Compound & Space group & System & Functional & Result \\
\hline
ordered In1.5Al0.5NSb & Cmm2, orthorhombic & at 2 GPa & DFT (r2SCAN) & longest distance from N to its first shell of neighbours 1.846 Å; change in volume -2.665 % \\
YGaAlN3 & Cm, monoclinic & -1.5% uniaxial strain along [001] & DFT-PBE & longest distance from N to its first shell of neighbours 2.013 Å; mean transverse strain 0.428 % \\
ordered MgGe0.5Si0.5N2 & Pc, monoclinic & +3.6% uniaxial strain along [100] & DFT-PBEsol & longest distance from N to its first shell of neighbours 2.151 Å; mean transverse strain -0.703 % \\
B3N2P & Imm2, orthorhombic & -0.8% uniaxial strain along [100] & DFT (r2SCAN) & longest distance from N to its first shell of neighbours 1.657 Å; mean transverse strain 0.087 % \\